Calculated properties

- wurtzite BeO (P63mc), Re on Be's site: DD-RSH-CAM nearest-neighbour Re–O distance, charge state -1 2.06 Å, Re dopant offset from the lattice site at q = -1 0.37 Å, nearest-neighbour Re–O distance, charge state -2 1.95 Å, Re dopant offset from the lattice site at q = -2 0.33 Å, nearest-neighbour Re–O distance, charge state -3 1.99 Å, Re dopant offset from the lattice site at q = -3 0.29 Å